Cs4AuCuAs2 [C2/m], under an applied pressure of 6 GPa by r²SCAN (remark: doubtful) -> mean electronic relative permittivity 7.709, long-wavelength refractive index (mean over directions) 2.776
ZnCd2Se3 [Cc] by r²SCAN (remark: doubtful) -> mean electronic relative permittivity 6.553, long-wavelength refractive index (mean over directions) 2.560
KLi2SbS4 [I-42m] by r2SCAN+D4 -> mean electronic relative permittivity 4.118, long-wavelength refractive index (mean over directions) 2.029, birefringence (extraordinary less ordinary index) -0.003
ordered Mg0.5Zn0.5Se [Pna2_1] by r2SCAN+D3(BJ) -> mean electronic relative permittivity 5.141, long-wavelength refractive index (mean over directions) 2.267
BiTaO4 [Cmc2_1] by r²SCAN -> mean electronic relative permittivity 5.495, long-wavelength refractive index (mean over directions) 2.344
CaZrO3 [R-3c], at the lattice parameters of SrZrO3 by LDA -> mean electronic relative permittivity 4.684, long-wavelength refractive index (mean over directions) 2.164, birefringence (extraordinary less ordinary index) -0.044; vs experiment: unstrained CaZrO3 (orthorhombic perovskite, Pnma): refractive index 2.05 (at 589 nm, least principal value)
Ba2Ga4TeSe7 [Pm] by GGA-PBEsol -> mean electronic relative permittivity 6.711, long-wavelength refractive index (mean over directions) 2.591
AcAlTe2 [P2_1/m] by r²SCAN -> mean electronic relative permittivity 12.58, long-wavelength refractive index (mean over directions) 3.547
Rb2GeSeTe [P2_1/m], at the lattice parameters of K2GeSeTe by GGA-PBEsol (remark: doubtful) -> mean electronic relative permittivity 7.136, long-wavelength refractive index (mean over directions) 2.671
Ag2Au2SnPbO4 [C2], biaxially strained by -0.5% in the (001) plane by GGA-PBEsol (remark: doubtful) -> mean electronic relative permittivity 9.813, long-wavelength refractive index (mean over directions) 3.132
BaCdOPo [P6_3mc], biaxially strained by +0.75% in the (10-10) plane by r²SCAN (remark: doubtful) -> mean electronic relative permittivity 6.431, long-wavelength refractive index (mean over directions) 2.536
CsRb5Au2C8N8 [P1] by GGA-PBEsol (remark: doubtful: the cell isn't fully relaxed) -> mean electronic relative permittivity 2.677, long-wavelength refractive index (mean over directions) 1.636
NbCoSi [F-43m], uniaxial [111] strain of +3% by GGA-PBEsol (remark: doubtful) -> mean electronic relative permittivity 22.84, mean lattice thermal conductivity at 300 K 33.80 W/(m K), lattice thermal conductivity across the c axis at 300 K 34.42 W/(m K), lattice thermal conductivity along the c axis at 300 K 32.55 W/(m K), mean lattice thermal conductivity at 300 K with a single isotope of each element 33.96 W/(m K), long-wavelength refractive index (mean over directions) 4.779
ordered Mg0.25Hg0.75S [P3m1] by EV93 (remark: doubtful) -> mean electronic relative permittivity 7.263, long-wavelength refractive index (mean over directions) 2.695
BaSrBiInS5 [Cmc2_1] by r²SCAN -> mean electronic relative permittivity 6.221, long-wavelength refractive index (mean over directions) 2.494
Hf2N2S [I4/mmm] by r²SCAN -> mean electronic relative permittivity 5.623, long-wavelength refractive index (mean over directions) 2.371
Ba3Mg3Sb2AsH3 [R3] by N12 -> mean electronic relative permittivity 9.663, long-wavelength refractive index (mean over directions) 3.108, birefringence (extraordinary less ordinary index) -0.244
Cs5RbAu4I2 [C2/m] by GGA-PBEsol -> mean electronic relative permittivity 3.546, long-wavelength refractive index (mean over directions) 1.883
Cs2ThI2Br4 [C2/m] by GGA-PBEsol -> mean electronic relative permittivity 3.521, long-wavelength refractive index (mean over directions) 1.877
Ba4H4At3Cl [I4mm] by r²SCAN -> mean electronic relative permittivity 4.153, long-wavelength refractive index (mean over directions) 2.038, birefringence (extraordinary less ordinary index) -0.009
MgZn5Se6 [P3m1] by N12 -> mean electronic relative permittivity 6.393, long-wavelength refractive index (mean over directions) 2.528, birefringence (extraordinary less ordinary index) -0.010
SrCaMgPAs [Cmc2_1] by r²SCAN -> mean electronic relative permittivity 7.306, long-wavelength refractive index (mean over directions) 2.703
CuMg2AlS4 [I-42m] by GGA-PBEsol -> mean electronic relative permittivity 5.384, long-wavelength refractive index (mean over directions) 2.320, birefringence (extraordinary less ordinary index) -0.082
Ba4SbTe2I [I4/mmm] by r2SCAN+D3(BJ) (remark: doubtful) -> mean electronic relative permittivity 6.156, long-wavelength refractive index (mean over directions) 2.481
LiCuGa2Se3S [Cm] by GGA-PBEsol (remark: doubtful) -> mean electronic relative permittivity 8.159, long-wavelength refractive index (mean over directions) 2.857
OsP4 [C222_1] by GGA-PBEsol (remark: doubtful) -> mean electronic relative permittivity 18.07, long-wavelength refractive index (mean over directions) 4.251
Ba2CaSiO5 [P-42m] by LDA -> mean electronic relative permittivity 3.563, long-wavelength refractive index (mean over directions) 1.888, birefringence (extraordinary less ordinary index) -0.002
KNaZn2P2 [P-3m1] by GGA-PBEsol (remark: doubtful) -> mean electronic relative permittivity 8.714, long-wavelength refractive index (mean over directions) 2.952
Sr2Ta2O7 [Cmcm], strained +1.12% in shear between [100] and [001] by GGA-PBEsol -> mean electronic relative permittivity 4.518, long-wavelength refractive index (mean over directions) 2.126
MgCd3Zn3Te7 [R3m] by GGA-PBEsol (remark: doubtful) -> mean electronic relative permittivity 8.533, long-wavelength refractive index (mean over directions) 2.921
Rb2TiBr4Cl2 [I4/mmm] by r²SCAN -> mean electronic relative permittivity 3.494, long-wavelength refractive index (mean over directions) 1.869
LiTa3O8 [Cm] by GGA-PBEsol -> mean electronic relative permittivity 4.424, long-wavelength refractive index (mean over directions) 2.103